Computed values

## NbIr [No. 51], (001) facet, 14.5 Å thick film
HSE06 results
density of states within about 0.4 eV of the Fermi level: 0.729 states/eV per atom

## TiMo [No. 59]
optB88-vdW results
density of states within about 0.4 eV of the Fermi level: 1.039 states/eV per atom

## RuNiSi [No. 156], Pt(Ru) (next to 5 Ni, 3 Ru and 6 Si), 25% Pt doping
HSE06 results
density of states within about 0.4 eV of the Fermi level: 0.336 states/eV per atom

## Zr4Ti7VMo4 [C2/m], far pair
vdW-DF3-opt1 results
remark: doubtful: the cells may differ in a second way, such as a distortion that only some of them made, so their differences needn't come from the stated change
density of states within about 0.4 eV of the Fermi level: 1.368 states/eV per atom

## SCOC (Sr2CuO2Cl2) [No. 139], v(Sr)^0, supercell of 35 atoms
PBEsol results
density of states within about 0.4 eV of the Fermi level: 0.281 states/eV per atom

## fluorite-type nickel disilicide
MS2 results
density of states within about 0.4 eV of the Fermi level: 0.293 states/eV per atom

## Y3Zn2Al3 [No. 63], Y(i)^0, supercell of 48 atoms
r2SCAN+SOC results
density of states within about 0.4 eV of the Fermi level: 0.598 states/eV per atom

## Pd5AuIn3 [No. 193], Zn(Pd) (14-fold site), 1 in every 20 substituted
TM results
density of states within about 0.4 eV of the Fermi level: 0.367 states/eV per atom